{"compound": "CuAu-ordered copper indium diselenide", "system": "+1.5% (001) biaxial strain", "method": "r2SCAN meta-GGA", "mean phonon thermal conductivity κ_ph at a temperature of 300 K [W/(m·K)]": 7.503, "phonon thermal conductivity perpendicular to the c-axis at room temperature [W/(m·K)]": 7.837, "c-axis lattice thermal conductivity at room temperature [W/(m·K)]": 6.836, "orientation-averaged phonon thermal conductivity at room temperature for isotopically pure material [W/(m·K)]": 7.555, "lab value": "unstrained CuInSe2 (I-42d): thermal conductivity 8.6 W/(m K) (273 K); unstrained CuInSe2 (chalcopyrite, I-42d): thermal conductivity 0.09 W/(cm K), or 9 W/(m K), thermal conductivity 0.086 W/(cm K), or 8.6 W/(m K)"}
{"compound": "copper aluminum disulfide", "space_group": "P-4m2, tetragonal", "method": "PET-MAD-S 1.6+D3(BJ) (machine-learned potential)", "mean phonon thermal conductivity κ_ph at a temperature of 300 K [W/(m·K)]": 8.890, "phonon thermal conductivity perpendicular to the c-axis at room temperature [W/(m·K)]": 10.12, "c-axis lattice thermal conductivity at room temperature [W/(m·K)]": 6.441, "orientation-averaged phonon thermal conductivity at room temperature for isotopically pure material [W/(m·K)]": 8.950}
{"compound": "ordered Mg0.8Zn0.2O", "space_group": "I4/mmm, tetragonal", "system": "pressure: 12 GPa", "method": "PET-OMat-S (machine-learned potential)", "mean phonon thermal conductivity κ_ph at a temperature of 300 K [W/(m·K)]": 26.64, "phonon thermal conductivity perpendicular to the c-axis at room temperature [W/(m·K)]": 30.31, "orientation-averaged phonon thermal conductivity at room temperature for isotopically pure material [W/(m·K)]": 28.36}
{"compound": "rhombohedral aluminum carbide", "system": "-1% uniaxial strain parallel to [1-100]", "method": "PET-OMat-S (machine-learned potential)", "mean phonon thermal conductivity κ_ph at a temperature of 300 K [W/(m·K)]": 22.85, "phonon thermal conductivity perpendicular to the c-axis at room temperature [W/(m·K)]": 24.51, "c-axis lattice thermal conductivity at room temperature [W/(m·K)]": 19.54, "orientation-averaged phonon thermal conductivity at room temperature for isotopically pure material [W/(m·K)]": 22.90}
{"compound": "Cd2SeS", "space_group": "P-4m2", "system": "2 + 2 superlattice", "method": "r2SCAN meta-GGA", "remark": "doubtful: the k-mesh, or the interpolation on it, may be too coarse", "mean phonon thermal conductivity κ_ph at a temperature of 300 K [W/(m·K)]": 7.854, "c-axis lattice thermal conductivity at room temperature [W/(m·K)]": 7.316, "orientation-averaged phonon thermal conductivity at room temperature for isotopically pure material [W/(m·K)]": 8.038}
{"compound": "Al4CN2O", "space_group": "I-42m, tetragonal", "method": "PET-OMAD-S (machine-learned potential)", "mean phonon thermal conductivity κ_ph at a temperature of 300 K [W/(m·K)]": 84.34, "phonon thermal conductivity perpendicular to the c-axis at room temperature [W/(m·K)]": 85.02, "c-axis lattice thermal conductivity at room temperature [W/(m·K)]": 82.98, "orientation-averaged phonon thermal conductivity at room temperature for isotopically pure material [W/(m·K)]": 84.46}
{"compound": "GaBNP", "space_group": "P3m1, trigonal", "system": "-1.2% (0001) biaxial strain", "method": "PET-OMat-S (machine-learned potential)", "mean phonon thermal conductivity κ_ph at a temperature of 300 K [W/(m·K)]": 123.8, "phonon thermal conductivity perpendicular to the c-axis at room temperature [W/(m·K)]": 146.4, "c-axis lattice thermal conductivity at room temperature [W/(m·K)]": 78.44, "orientation-averaged phonon thermal conductivity at room temperature for isotopically pure material [W/(m·K)]": 132.4}
{"compound": "ScLiSeTe", "space_group": "P3m1, trigonal", "method": "r2SCAN meta-GGA", "mean phonon thermal conductivity κ_ph at a temperature of 300 K [W/(m·K)]": 5.402, "phonon thermal conductivity perpendicular to the c-axis at room temperature [W/(m·K)]": 7.148, "c-axis lattice thermal conductivity at room temperature [W/(m·K)]": 1.910, "orientation-averaged phonon thermal conductivity at room temperature for isotopically pure material [W/(m·K)]": 5.513}